Calculated properties

With HSE06 hybrid DFT, we obtain for a (100) slab of tetragonal NbO$_4$Ru (P$\bar{4}$2$_1$m) (9.6 Å thick layer) (remark: doubtful) a calculated smallest valence-to-conduction band gap at the same k-point of 0.568 eV.
With DFT (PBEsol), we obtain for Bi$_\text{S}$ (next to 1 Sb) in a sheet of S$_2$Sb (on 1 of 20 sublattice sites) (remark: doubtful) a CBM depth below vacuum of 4.4 eV.